First-principles data

formula	space group	system	method	remark	ν at 50% cumulative κL [THz]	phonon mean-free-path threshold below which 50% of heat conduction occurs [nm]
zinc-blende GaSb	F-43m	O on Sb's site, charge -1, O relaxed off the site, no free-carrier scattering, 1e20 defects/cm³, 300 K, relaxation-time approximation	PBEsol (partly with r²SCAN force constants) + T-matrix and Boltzmann transport	the same calculation in r2SCAN missed its lab check on dopants that give free carriers; the defect's scattering is probably a little low; from a small supercell, whose images affect the defect strongly; the host's gap nearly or wholly closes in this functional; sensitive to a small gap between the defect's levels	0.75	230
ZnInGaO4	R3m	strontium dopant on an indium site, single-mode RTA at T = 300 K, ordered approximant, net defect charge -1 e, 1×10²⁶ defects/m³, e-ph scattering omitted	HSE06 (partly with r²SCAN force constants) + T-matrix and Boltzmann transport	the same calculation in r2SCAN missed its lab check on dopants that give free carriers; the defect's scattering is probably a little low; the real, disordered material conducts heat much less well	1.8	150
4H-SiC	P63mc	interstitial Ni, 4H polytype, charge +1, 1 unpaired electron, no free-carrier scattering, 1e20 defects/cm³, 300 K, relaxation-time approximation	PBEsol (partly with r²SCAN force constants) + T-matrix and Boltzmann transport	the same calculation in r2SCAN missed its lab check on dopants that give free carriers; the defect's scattering is probably a little low; leaves out scattering by the defect's spin or reorientation; rough, as its electronic state depends on the k-points; sensitive to a small gap between the defect's levels	2.6	1500
monoclinic Ga2O3	-	gold dopant on a gallium site, 1×10²⁰ cm⁻³ neutral defects on octahedrally coordinated Ga sites, at 300 K within the relaxation time approximation	PBEsol (partly with r²SCAN force constants) + T-matrix and Boltzmann transport	the same calculation in r2SCAN missed its lab check	2.0	67
rutile SnO2	P42/mnm	Fe on Sn's site, charge -1, 5 unpaired electrons, no free-carrier scattering, 1e20 defects/cm³, 300 K, relaxation-time approximation	PBEsol (partly with r²SCAN force constants) + T-matrix and Boltzmann transport	the same calculation in r2SCAN missed its lab check on dopants that give free carriers; the defect's scattering is probably a little low; leaves out scattering by the defect's spin or reorientation	2.9	62
rutile GeO2	-	hydrogen at an interstitial site, defects of charge +1 at 1×10²⁰ cm⁻³, 300 K, single-mode relaxation time approximation, no scattering by free electrons or holes	r²SCAN + T-matrix and Boltzmann transport	this method missed its lab check on dopants that give free carriers; the defect's scattering is probably a little low	3.9	72